## orthorhombic PdYGeSi in Cmcm
PET-OMat-S (machine-learned potential) results
heat of formation: -0.79 eV atom⁻¹

## monoclinic CrAuTe$_2$ in Cm
r2SCAN meta-GGA results
remark: not the ground state
heat of formation: -0.22 eV atom⁻¹

## orthorhombic Al$_2$MgCo$_4$Mn in Pmmm
HSE06 hybrid DFT results
remark: doubtful: the cell isn't fully relaxed
heat of formation: -0.25 eV atom⁻¹

## tetragonal HfGeSe in P4/nmm
GGA-PBEsol results
heat of formation: -1.03 eV atom⁻¹

## tetragonal RhNb$_8$ in I4/mmm
HSE06 hybrid DFT results
heat of formation: -0.19 eV atom⁻¹

## ScTiPd in P-62m
r2SCAN+rVV10 results
heat of formation: -0.51 eV atom⁻¹

## monoclinic TaV$_2$TiC$_4$ in P2/m
RPA@r2SCAN results
heat of formation: -0.66 eV atom⁻¹

## rhombohedral Ga$_2$Hg$_2$S$_3$Se in R3m
PET-OMAD-S (machine-learned potential) results
remark: doubtful: it includes the strain energy of another functional's geometry
heat of formation: -0.23 eV atom⁻¹

## monoclinic Zn$_2$Cu$_2$AgAu$_2$ in C2/m
HSE06 hybrid DFT results
remark: doubtful: it includes the strain energy of another functional's geometry
heat of formation: -0.11 eV atom⁻¹

## orthorhombic Ni$_2$Cd in Pnma
BEEF-vdW results
heat of formation: 0.11 eV atom⁻¹

## HfScAl in P63/mmc
TPSS results
heat of formation: -0.22 eV atom⁻¹

## RuIrNi3Al5 in P-1, P-1 order with 67% unlike pairs
r2SCAN meta-GGA results
heat of formation: -0.59 eV atom⁻¹

## Ta2RuAl3 in P63/mmc
HSE06 hybrid DFT results
remark: doubtful: it includes the strain energy of another functional's geometry
heat of formation: -0.54 eV atom⁻¹

## triclinic PN$_2$F$_5$ in P1
PBEsol+D3 results
remark: doubtful: it includes the strain energy of another functional's geometry
heat of formation: -1.95 eV atom⁻¹

## monoclinic Cu$_2$Ag$_3$Co$_2$ in C2/m
MACE-MPA-0 (machine-learned potential) results
heat of formation: 0.29 eV atom⁻¹

## monoclinic Zn$_2$HgMgTeSe$_3$ in Cc
r2SCAN meta-GGA results
heat of formation: -0.76 eV atom⁻¹

## tetragonal Co$_5$NbTi$_4$ in P4/mmm
rMS-RPBEl results
remark: doubtful: it includes the strain energy of another functional's geometry
heat of formation: -0.37 eV atom⁻¹

## BaPtIrGa2 in I-4m2
MACE-MPA-0 (machine-learned potential) results
heat of formation: -0.62 eV atom⁻¹

## tetragonal ZnTi$_5$Si$_2$ in I4/mmm
PET-OMAD-S (machine-learned potential) results
heat of formation: -0.39 eV atom⁻¹

## Mn3Fe2IrSi6 in C2/m
r2SCAN+rVV10 results
heat of formation: -0.30 eV atom⁻¹

## cubic PtTiGe in P$\bar{4}$3m
PET-OMat-S (machine-learned potential) results
heat of formation: -0.63 eV atom⁻¹

## orthorhombic Ta$_6$ZrHfGe$_4$ in Amm2
optB86b-vdW results
remark: doubtful: it includes the strain energy of another functional's geometry
heat of formation: -0.44 eV atom⁻¹

## monoclinic Zn$_3$Pb$_3$SeTe$_5$ in Cm
MACE-MPA-0 (machine-learned potential) results
remark: doubtful: it relaxed to a cell whose proportions differ from the given one's by over 8%
heat of formation: -0.38 eV atom⁻¹

## monoclinic Mo$_2$Nb$_4$Zr$_2$Si$_3$Ge in C2
N12 results
heat of formation: -0.67 eV atom⁻¹